DFT results

B on C's site next to a vacancy of C in 4H-SiC (P63mc) (on the quasi-cubic site of C and the quasi-cubic site of C, net spin 1 μB at charge 0 and 0 μB at charge -1) was studied in HSE06 (remark: such barriers missed their lab check, and real ones can be far lower), where its electron capture barrier Eb (classical, CCD, initial charge state q = 0) equals 0.10 eV, its Marcus-theory energy barrier to electron capture, initial charge 0 equals 0.08 eV and its activation barrier for capture of a hole at charge -1, Marcus model equals 0.61 eV.
The (V(O) + V(O)) complex in monoclinic hafnium oxide (P2₁/c, #14) (on O bonded to 4 Hf at 2.20 Å on average and O bonded to 4 Hf at 2.20 Å on average, magnetization 0 μB per cell at charge -2 and 1 μB per cell at charge -3) was studied in r2SCAN (remark: the spin is unsure; one charge would lose its carrier to a band; such barriers missed their lab check, and real ones can be far lower), where its electron capture barrier Eb (classical, CCD, initial charge state q = -2) equals 0.22 eV and its Marcus-theory energy barrier to electron capture, initial charge -2 equals 0.22 eV.
Within DD-r2SCAN, a Pb(Ga) center in beta-gallium oxide (Ga site with 6 O ligands, mean bond length 2.00 Å, net spin moment 0 μB when the charge is +1 and 1 μB when it is 0) (remark: one charge is never the lowest (negative U); the host also self-traps holes; such barriers missed their lab check, and real ones can be far lower) is found to have a classical barrier to hole trapping by the defect in charge state 0, from configuration-coordinate curves of 1.71 eV.
The (Al(Ga) + Li(Ga)) complex in α-gallium nitride (net spin moment: 3 μB for charge +1, 2 μB for charge 0) was studied in HISS (remark: the same atoms are lower as another defect; the spin is unsure; such barriers missed their lab check, and real ones can be far lower), where its classical barrier to hole trapping by the defect in charge state 0, from configuration-coordinate curves equals 0.04 eV and its activation barrier for capture of a hole at charge 0, Marcus model equals 0.05 eV.
N on O's site in HfZrO4 (Pc) (on the O site with 2 Hf + 1 Zr neighbours at a mean 2.11 Å, net spin 1 μB at charge 0 and 0 μB at charge -1, in a metastable form at charge -1) was studied in DD-r2SCAN (remark: one charge is never the lowest (negative U); such barriers missed their lab check, and real ones can be far lower), where its electron capture barrier Eb (classical, CCD, initial charge state q = 0) equals 1.25 eV and its Marcus-theory energy barrier to electron capture, initial charge 0 equals 1.08 eV.
The (Au(Si) + Siᵢ) complex in diamond cubic silicon (Fd-3m, #227) (total magnetic moment 1 μB for q = 0 and 0 μB for q = -1, metastable configuration at q = 0) was studied in HISS (remark: it has rearranged away from the named sites; one charge is never the lowest (negative U); one vibration describes it poorly; such barriers missed their lab check, and real ones can be far lower), where its electron capture barrier Eb (classical, CCD, initial charge state q = 0) equals 0.04 eV and its Marcus-theory energy barrier to electron capture, initial charge 0 equals 0.01 eV.
Within HSE06, a Co(Ti) center in anatase (titanium dioxide) (total magnetic moment 3 μB for q = 0 and 4 μB for q = -1, metastable configuration at q = 0) (remark: the same atoms are lower as another defect; a lower electronic state was found; the host also self-traps holes; such barriers missed their lab check, and real ones can be far lower) is found to have a classical barrier to hole trapping by the defect in charge state -1, from configuration-coordinate curves of 0.00 eV and an activation barrier for capture of a hole at charge -1, Marcus model of 0.00 eV.